compound; symmetry; case; functional; germanium Bader net charge at a total defect charge of +2 [e]; germanium Bader net charge at a total defect charge of -2 [e]
zinc-blende cadmium(II) telluride; F-43m, #216; Ge-for-Te substitution; r2SCAN+rVV10; 0.15; -0.44